orthorhombic In3BSb4 [Amm2]; DFT (PBEsol); calculated band gap: 0.00 eV
hexagonal Pt2Te [P63/mmc]; hybrid DFT (HSE06); calculated band gap: 0.00 eV
Ca2HgO2Br2 [C2/m]; MS2; mean electron mass: 0.53 electron masses
cubic ScNiLiAl [F-43m]; MACE-MPA-0 (machine-learned potential); energy of formation: -0.44 eV per atom
trigonal Pb5CdSe3Te3 [P3m1]; DFT (PBEsol); hole mass (harmonic mean over directions): 0.180 m_e
rhombohedral AlGa4NP4 [R3m]; hybrid DFT (HSE06); calculated smallest direct gap: 0.918 eV; hole mass (harmonic mean over directions): 0.271 m_e
monteponite (CdO), under biaxial strain of +1.6% in the (001) plane; hybrid DFT (HSE06) (remark: doubtful); calculated smallest direct gap: 2.037 eV [expt.: unstrained CdO (Fm-3m): smallest direct gap = 2.2 eV]
monoclinic Sr3Zn4Si2 [C2/m]; DFT (r2SCAN); lattice constant a: 11.72 Å; lattice constant b: 4.315 Å; lattice constant c: 8.785 Å; density: 4.417 g/cm³; mean distance to the nearest neighbour: 2.751 Å; β of the conventional cell: 100.8 °